Simulation summary

| formula | symmetry | system | theory | result |
|---|---|---|---|---|
| tetragonal In2SnS | I-42d | hydrogen interstitial | the study of a defect in HSE06 (with r2SCAN+rVV10's lattice and size correction) | HSE06 defect formation energy of interstitial hydrogen in the +1 charge state (Fermi level at the VBM, H2 gas reservoir) 0.90 eV |
| orthorhombic Na5YO4 | Immm | - | r2SCAN+rVV10 | ΔHf -2.0 eV per atom |